Simulation summary

non-crystalline In–Ga–Zn oxide with [In]:[Ga]:[Zn] = 5:1:6, O atom (bonded to 1 In and 2 Zn; to 2 In and 2 Zn without the defect; 3.43 Å from the defect) at an O vacancy with one H 2.6 Å away (charge -1; as H on metal; the missing O was bonded to 2 In and 2 Zn; the metals nearest to the vacant site are In at 1.6 Å, In at 1.9 Å, Zn at 2.6 Å, Zn at 2.7 Å and Zn at 2.9 Å)
functional: HSE06 on r2SCAN geometries
remark: such values missed their lab check; a learned potential made the glass; it may ionize in a larger cell; metals trap two of the electrons, and in HSE06 such forms are almost never as stable as charge +1
quadrupole coupling C_Q of ¹⁷O: 4.34 MHz

bilayer of PtSSe (S-Pt-Se from the bottom) on PtSSe (Se-Pt-S from the bottom) sliding from AcB CaB to AcB AbC stacking, sites lettered from the bottom, anions in capitals
functional: LDA
remark: not checked against measurements
energy of a shear domain wall (Frenkel-Kontorova model): 1.023 eV/nm
energy of a tensile domain wall (Frenkel-Kontorova model): 1.695 eV/nm
width of a tensile domain wall (Frenkel-Kontorova model): 4.24 nm

the gas-phase abstraction MoCl4 + SiCl3 → MoCl3 + SiCl4
functional: r2SCAN-D4//ωB97X-D3(BJ)
remark: the same calculation in ωB97M-V missed its lab check on activation energies
activation enthalpy at 298 K (from separated reactants, quartet path): -2.6 kJ/mol

non-crystalline In–Ga–Zn oxide with [In]:[Ga]:[Zn] = 3:1:2, O atom (bonded to 3 In and 1 Zn; 3.11 Å from the defect) at an O vacancy with one H 4.0 Å away (charge -1; as H on metal; the missing O was bonded to 2 In and 2 Zn; the metals nearest to the vacant site are In at 1.3 Å, In at 1.7 Å, In at 2.8 Å, Zn at 3.8 Å and Ga at 3.8 Å)
functional: r2SCAN
remark: not checked against measurements; a learned potential made the glass; metals trap two of the electrons, and in HSE06 such forms are almost never as stable as charge +1; without the cell's charged background, about 0.2 eV higher per unit of positive charge; with the core hole its sign may differ
initial-state O 1s binding-energy shift (relative to its element's mean in the defect-free film): -0.21 eV
initial-state O 1s binding-energy shift (relative to the same atom without the defect): -0.14 eV

tungsten [Im-3m], ordered alloy with Hf on 1 of 16 W sites, neutral W15Hf cell of symmetry Pm-3m, in tension along [100], other stresses relaxed
functional: r2SCAN
transverse strain (perpendicular to the load and to [010], at 1% tensile strain): -0.3 %
transverse strain (perpendicular to the load and to [010], at 2.5% tensile strain): -0.6 %
transverse strain (perpendicular to the load and to [010], at 5% tensile strain): -1.3 %
transverse strain (perpendicular to the load and to [010], at 7.5% tensile strain): -2.0 %
transverse strain (perpendicular to the load and to [010], at 10% tensile strain): -2.7 %
transverse strain (perpendicular to the load and to [010], at 12.5% tensile strain): -3.4 %

NH2/H-terminated AlN(10-10) (one NH2 on each surface Al, one H on each surface N), band of the rock of NH2 bonded to Hf (the lower in wavenumber of 2 such; 2 modes per cell) at the reacting site before the step N-H* + N-Hf(NH2)3* → (N)2Hf(NH2)2* + NH3 (earlier: HfCl4 binds at N-H and loses Cl as HCl, then NH3 replaces the grafted group's Cl with NH2, releasing HCl (three times)), 0.9 nm² cell
functional: r2SCAN+rVV10
remark: not checked against measurements; less sure, as it couples to atoms that were held
infrared intensity (per cell, field normal to the surface): 18 km/mol

C adatom on bare RuO2(110)
functional: rev-vdW-DF2
remark: the adatom is metastable, as it's lower once it enters or rearranges the surface
distance to the nearest O atom (at its lowest site): 1.29 Å
height above the clean surface's outermost atom (at its lowest site): 0.02 Å
Bader charge (at its lowest site): 0.96 e
magnitude of its Hirshfeld spin moment (at its lowest site): 0.00 μB

cubic (B1) Al0.67Sc0.33N with 8.33% cation-site Hf and 8.33% anion-site C substitution, stress-free, one quasi-random Al28Sc16Hf4C4N44 cell
functional: r2SCAN+rVV10
effective coordination number of N: 5.7
mean bond length of N: 2.122 Å
effective coordination number of C: 5.8
mean bond length of C: 2.142 Å